We ran DFT (r2SCAN) on a neutral C vacancy in SiC in P63mc (site 2b at 1/3 2/3 0.36, C-rich) and found that its ΔE_f is 4.90 eV.